First-principles data

When a two-dimensional crystal of ScTeCl is calculated with r2SCAN meta-GGA, the theoretical band gap is 2.35 eV.

When orthorhombic TiSnO₄ (Cmmm) is calculated with HSEsol, the theoretical band gap is 3.20 eV.